c-elemental silicon, tin substitutional paired with a nitrogen interstitial defect (Sn_Si–N_i), charge 0, spin 1/2, about Cs symmetry, nucleus: Si with 1 N at 1.76 Å and 3 Si at 2.33 to 2.44 Å, 3.05 Å from the atom with the most spin
functional: DD-PBE0 on HSE06 geometries
remark: sensitive to the k-mesh
spin density integrated over the atom's Voronoi cell: 0.011 electrons

amorphous In-Ga-Zn-O (In:Ga:Zn = 1:1:4), O atom (neighbours Zn at 1.87 Å (which has 4 O), Zn at 2.07 Å (4 O), In at 2.10 Å (5 O), Zn at 2.44 Å (5 O); 3.99 Å from the defect) at an O vacancy (charge 0; the missing O was bonded to 1 Ga and 2 Zn; nearest metals Ga at 1.5 Å, Zn at 1.7 Å, Zn at 1.7 Å, Zn at 3.4 Å and Zn at 3.4 Å)
functional: HSE06 ΔSCF on r2SCAN geometries
remark: not checked against measurements; a learned potential made the glass
oxygen 1s core-level binding energy minus its mean value in the film without defects: -0.62 eV

amorphous Ga-Zn oxide (Ga:Zn = 1:2), Zn atom (neighbours O at 1.91, 1.95 and 2.00 Å; nearest metal Zn at 2.77 Å; 1.84 Å from the defect) at an O vacancy (charge +1; the missing O was bonded to 4 Zn; nearest metals Zn at 1.8 Å, Zn at 2.0 Å, Zn at 2.1 Å, Ga at 2.9 Å and Zn at 3.0 Å)
functional: LAK on r2SCAN geometries
remark: not checked against measurements; a learned potential made the glass; the isotropic part lacks core polarization; this form is never the stable one in HSE06
⁶⁷Zn isotropic hf coupling: 130 MHz
principal ⁶⁷Zn HFCC (smallest in magnitude): 119 MHz
intermediate-magnitude principal value of the ⁶⁷Zn hyperfine tensor: 123 MHz
⁶⁷Zn hyperfine principal value (largest in magnitude): 147 MHz

α-cristobalite SiO2(101) surface with 4.9 single silanol groups per nm², Cl atom (bonded to Hf; accepting an H bond from O; Cl-Hf 2.37 Å; one of 2 alike) of intact adsorbed HfCl4, coverage = 0.61/nm2
functional: r2SCAN ΔSCF on r2SCAN+rVV10 geometries
remark: its lab check passed, but had no case like this
chlorine 2p3/2 ionisation energy referred to the adsorbate-free surface's vacuum level after calibration against a single measured line: 204.84 eV

tetragonal (P42/nmc) Hf0.5Zr0.5O2 with Al on 6.25% of the cation sites and compensating vacancies on 1.56% of the O sites, clamped to the polar phase's (001) plane at -2% biaxial strain, in its own lowest orientation, one quasi-random Hf15Zr15Al2O63 cell
functional: r2SCAN+rVV10
mean qB(Al): 2.59 e
mean qB(Hf): 2.73 e
mean qB(Zr): 2.69 e
mean qB(O): -1.37 e

the aqueous cleavage of the Si-C bond of Si(OH)2F-CH3 (a cluster model of a low-k organosilicate) by acid hydrolysis with H3O⁺, 3 further explicit waters, etchant at 1 mol/L, associative path
functional: PBE0-D3(BJ)/SMD//B3LYP-D4
remark: this method missed its lab check; probably too high, as the hydronium must stay beside the bond
ΔG(separated reactants → reactant complex) at 25 °C: 26.4 kJ mol⁻¹
Gibbs free energy of the first transition state (Si-O bond formation) relative to the separated reactants at 25 °C: 67.9 kJ mol⁻¹
ΔG of the adduct intermediate with respect to the separate reactants at 25 °C: 67.4 kJ mol⁻¹
G_rel of TS2 (Si–C scission + 2 H transfers, 25 °C, zero at isolated reactants): 188.3 kJ mol⁻¹
Gibbs energy ΔG of the post-reactive complex relative to the reactants at infinite separation (25 °C): -43.0 kJ mol⁻¹

elementary step MoO2F* + * → MoO2* + F* on Mo(110)
functional: optB88-vdW//rev-vdW-DF2
remark: the same calculation in rev-vdW-DF2 missed its lab check
reaction barrier measured from the adsorbed reactant: 0.62 eV

beta-trisilicon tetranitride, chromium substituting for silicon (Cr_Si), total magnetization (μB): 2 for q = 0, 3 for q = -1
functional: HSE
generalised configuration coordinate offset ΔQ between the 0 and -1 charge states: 1.20 amu^½ Å
maximum atomic displacement between charge states 0 and -1: 0.13 Å

trigonally bonded (sp²) a-BN, one Kr atom, in a ring of 7 B and 7 N atoms at the bottleneck of a single cell, with a closest contact of 1.93 Å (Kr–B), centered 0.92 Å from the nearest atom in the unperturbed amorphous structure
functional: rev-vdW-DF2 on r2SCAN+rVV10 geometries
remark: not checked against measurements; the glass is a bond-switching model; bonds of the glass change
gas permeation barrier, taken as the maximum insertion energy along the easiest path through the glass with respect to the free gas: 6.19 eV
diffusion activation energy ED (maximum along the most favourable pathway through the glass, measured from the most stable site): 6.43 eV

CN_ad → Cad + N_ad on Co/Si-terminated CoSi(100)
functional: r2SCAN+rVV10//rev-vdW-DF2
remark: not checked against measurements; the surface itself rearranges; the energy of spin polarization is rev-vdW-DF2's; the slab's lower magnetic state isn't used
ΔEr (each adsorbed species calculated separately): 1.07 eV

amorphous InZnO_x (In/Zn = 5/1), O atom (bonded to 3 In at 2.08 to 2.11 Å), no defects, quench #2
functional: HSE06 on r2SCAN geometries
remark: such values missed their lab check; a learned potential made the glass
C_Q(¹⁷O): 4.94 MHz

MnF⁻ formation by electron attachment to gas-phase MnF2 with loss of a neutral fluorine atom
functional: B2GP-PLYP-D3(BJ)//ωB97X-D3(BJ)
remark: not checked against measurements
thermochemical onset at 0 K: 4.36 eV

amorphous SiOCN with 11 at.% H (Si40O40N18C10H14 model), one CH4 molecule, in the ring of 7 Si, 2 N and 5 O forming one cell's limiting constriction, whose centre lies 1.83 Å from the nearest atom of the undistorted network, shortest contact 1.96 Å for H···O
functional: r2SCAN+rVV10
remark: the glass is a bond-switching model
length of the activated jump: 7.9 Å
maximum host-atom displacement between the endpoints of the migration step: 0.4 Å
single-hop migration barrier from the shallower site (coarser settings): 3.38 eV
ETS − E(deeper site) for that single hop at coarser settings: 3.39 eV

clean (-111) face of HfO2 in the monoclinic phase, surface O atom (bonded to 3 Hf, and to Hf of the adsorbate; 0.4 Å below the adsorbate-free surface's top heavy atom) beside intact adsorbed Hf(NEtMe)4, coverage = 0.76/nm2
functional: r2SCAN ΔSCF on r2SCAN+rVV10 geometries
remark: its lab check passed, but had no case like this
oxygen 1s ionisation energy referred to the adsorbate-free surface's vacuum level after calibration against a single measured line: 535.26 eV
O 1s binding energy shift relative to the substrate peak: -0.22 eV
initial-state contribution to the O 1s core-level shift relative to the substrate peak: -0.09 eV
final-state relaxation term in BE(O 1s) − BE(substrate O 1s): -0.13 eV

gas-phase dissociation FeCpH(CO)2⁺ → FeCpH(CO)⁺ (rearranged) + CO
functional: ωB97M-V//ωB97X-D3(BJ)
remark: not checked against measurements
E_diss at 0 K: 0.99 eV

the gas-phase reaction Hf(OMe)4 + HF → HfF(OMe)3 + MeOH
functional: transition-state theory on CCSD(T)//PBE0-D3(BJ)
remark: not checked against measurements; the reactants first form a complex; the barrier from the reactants' complex may be much higher
log10 of the effective first-order rate constant in s⁻¹ for 100 Pa of coreactant at 300 °C: 6.7
log10 of the effective first-order rate constant in s⁻¹ for 100 Pa of coreactant at 400 °C: 6.2

elementary step CH3C(O)CHC(CH2)O* + * → CH2C(O)CHC(CH2)O* + H* on Ru(10-15)
functional: harmonic transition-state theory on optB88-vdW//rev-vdW-DF2
remark: the same calculation in rev-vdW-DF2 missed its lab check on barriers
lg(k_fwd/s⁻¹) at 200 °C: 9.8
lg(k_fwd/s⁻¹) at 300 °C: 10.2
lg(k_fwd/s⁻¹) at 400 °C: 10.6
log10 of the site-normalized backward rate constant in s⁻¹ at unit coverages, 300 °C: 5.0

gas-phase reaction Ga(NHMe)3 → GaH(NHMe)2 + HN=CH2
functional: transition-state theory on PBE0-D3(BJ)
remark: not checked against measurements
log10 of the high-pressure-limit unimolecular rate constant k∞ in s⁻¹ at 200 °C: -9.3
log10 of the high-pressure-limit unimolecular rate constant k∞ in s⁻¹ at 300 °C: -5.4
log10 of the high-pressure-limit unimolecular rate constant k∞ in s⁻¹ at 400 °C: -2.7

AlCl3 on unpassivated TaC(100), adsorbed without dissociation, 0.78/nm²
functional: r2SCAN+rVV10
net QTAIM charge of the adsorbate: 0.00 e
Δφ upon adsorption: 0.40 eV

hydroxylated α-Al2O3(0001), with 15.3 bridging OH per nm², band of the Al-O stretch of OH bonded to two Al and Hf (mixed with the motion of the slab's own bonds; bend of OH bonded to two Al; the lower in wavenumber of 2 such; one mode per cell) at the reacting site after the step O-H* + O-HfCl3* → (O)2HfCl2* + HCl (earlier: HfCl4 binds at O-H and loses Cl as HCl), 1.4 nm² cell
functional: r2SCAN+rVV10
remark: such values missed their lab check in r2SCAN+rVV10; the product may have lower forms; less sure, as it couples to atoms that were held
harmonic normal-mode frequency: 608 cm^-1

ordered In0.125Al0.875N (space group No. 8), antimony substituting for aluminum (Sb_Al), ordered compound, not a random alloy, Wyckoff site 2a, 4 × N at d_avg = 1.91 Å
functional: DD-RSH-CAM
remark: a charge may not be stable
lowest stable defect charge state: -2 e

titanium trialuminide (Al3Ti) (space group No. 139), O atoms randomly occupying interstitial sites, D0₂₂ structure, 3.1 defects per 100 lattice sites, static lattice, directionally averaged
functional: LDA + Kubo-Greenwood on PBEsol geometries
remark: not checked against measurements
electrical resistivity in the T → 0 limit: 58.5 μΩ·cm
residual resistivity per unit defect concentration: 19 μΩ cm per % of sites

an isolated pair of neutral Br and La atoms, lowest electronic state found, relative to the separate atoms
functional: scalar-relativistic MP2
remark: not checked against measurements
energy relative to the separated atoms at R = 1 Å: 243.1 eV
energy relative to the separated atoms at R = 1.1 Å: 166.3 eV
energy relative to the separated atoms at R = 1.2 Å: 115.2 eV
energy relative to the separated atoms at R = 1.3 Å: 79.64 eV
energy relative to the separated atoms at R = 1.5 Å: 36.56 eV
energy relative to the separated atoms at R = 1.6 Å: 23.90 eV

amorphous In-Ga-Zn-O (In:Ga:Zn = 5:1:6), O atom (bonded to 2 In and 2 Zn; 3.71 Å from the defect) at interstitial H (charge -1; as a hydroxyl; nearest metals In at 2.2 Å, Zn at 2.4 Å, Zn at 2.5 Å, In at 2.5 Å and In at 2.9 Å)
functional: r²SCAN
remark: not checked against measurements; a learned potential made the glass; metals trap two of the electrons, and in HSE06 such forms are almost never as stable as charge +1; includes a lasting rearrangement of the glass; without the cell's charged background, about 0.2 eV higher per unit of positive charge; with the core hole its sign may differ
O 1s binding energy shift in the initial-state approximation, relative to the O mean in the pristine film: 0.14 eV
initial-state ΔBE(O 1s) vs. the same atom without the defect: 0.12 eV